First-principles data

diamond (C), S_C-S_C, charge -1, Cs symmetry, atom: the defect's S, with 6 C and 1 S as neighbours by r2SCAN -> maximum eigenvalue of the atom's 3×3 on-site Hessian block (all other atoms frozen) 71.8 eV/Å², on-site force constant along the intermediate principal axis (all other atoms fixed) 43.0 eV/Å², lowest eigenvalue of the single-atom Hessian (all other atoms frozen) 29.9 eV/Å²
4H-SiC, Cᵢ-As_Si, 4H polytype, charge -1, C1 symmetry, atom: the defect's C, with 1 C, 1 As and 2 Si as neighbours by r2SCAN -> maximum eigenvalue of the atom's 3×3 on-site Hessian block (all other atoms frozen) 57.5 eV/Å², on-site force constant along the intermediate principal axis (all other atoms fixed) 30.2 eV/Å², lowest eigenvalue of the single-atom Hessian (all other atoms frozen) 5.19 eV/Å²
wurtzite AlN, O_N-B_Al, charge -1, C1 but nearly Cs symmetry, atom: the defect's O, with 3 Al as neighbours by r2SCAN -> maximum eigenvalue of the atom's 3×3 on-site Hessian block (all other atoms frozen) 22.4 eV/Å², on-site force constant along the intermediate principal axis (all other atoms fixed) 20.8 eV/Å², lowest eigenvalue of the single-atom Hessian (all other atoms frozen) 8.35 eV/Å²